Computed values

Formula & Symmetry & Case & Functional & Remark & Result \\
\hline
CaMg3Al8 & P3m1 & Ga substituting for Al (site 4 of 4), 1 in 24 & r²SCAN+SOC & doubtful: it includes the strain energy of another functional's geometry & substitutional energy -0.15 eV \\
trigonal carborundum & No. 156 & Ru(Si) (site 5 of 5), 1 in 20 & TM & doubtful: it includes the strain energy of another functional's geometry & substitutional energy 4.26 eV \\
Hf2AsP & P63/mmc & - & PET-MAD-S 1.6 (machine-learned potential) & - & V/N 18.7 A^3/atom \\
tetragonal plutonium(III) oxyfluoride (100) surface & No. 129 & 9.8 Å film & r²SCAN & - & largest single-site spin moment (m_max) 5.011 μ_B \\
tetragonal BaCu₆As₂ & No. 123 & Ge(As), 12.5% Ge & MS-B86bl & - & density of electronic states g(E) within roughly 0.4 eV on either side of the Fermi level 0.312 states/eV per atom \\
hexagonal YCo₃Ga₂ & No. 191 & neutral V(Y) (18-fold site), 36-atom cell & GGA-PBEsol & - & density of electronic states g(E) within roughly 0.4 eV on either side of the Fermi level 1.111 states/eV per atom; spin polarization near the Fermi level -28.84 %; largest single-site spin moment (m_max) 0.740 μ_B \\
tetragonal Na₅Co₂S₄Br & No. 107 & neutral V(Na) (14-fold site), 36-atom cell, from the pure elements & MACE-MPA-0 (machine-learned potential) & - & formation enthalpy 1.62 eV \\
tetragonal Pt₂CuIn & No. 139 & - & GGA-PBEsol & - & enthalpy of formation -0.37 eV per atom \\
trigonal TaSn₂PtSe₈ & No. 156 & - & HSE & - & density of electronic states g(E) within roughly 0.4 eV on either side of the Fermi level 0.156 states/eV per atom \\
monoclinic Mo₆MnTe₆ & No. 12 & - & HSE & not the ground state & density of electronic states g(E) within roughly 0.4 eV on either side of the Fermi level 0.128 states/eV per atom; spin polarization near the Fermi level -20.15 %; largest single-site spin moment (m_max) 4.559 μ_B \\
ferrite (elemental iron) & - & Ag(Fe), 1 in 32 & GGA-PBEsol & - & density of electronic states g(E) within roughly 0.4 eV on either side of the Fermi level 0.989 states/eV per atom; spin polarization near the Fermi level 23.36 %; largest single-site spin moment (m_max) 2.171 μ_B \\
monoclinic Pd₄AuSn (110) surface & No. 12 & 14.2 Å film & PET-OMAD-S (machine-learned potential) & - & surface energy 1.58 J m⁻² \\